DFT results

- mercury tin sulfide HgSnS (P3m1), (11-20) slab, 5.9-Å-thick slab: HSE06 ionization potential 5.06 eV
- indium gallium tungsten oxide InGaWO6 (P-421m), (100) slab, 4.7-Å-thick slab: mBEEF ionization potential 8.01 eV
- PbSnPo2 (10-10) surface (R-3m), 8.0-Å-thick slab: optB88-vdW ionization potential 4.56 eV
- Tl2ReCl2Br4 (001) surface (C2/m), 5.9-Å-thick slab: PBEsol (remark: not the ground state) ionization potential 5.54 eV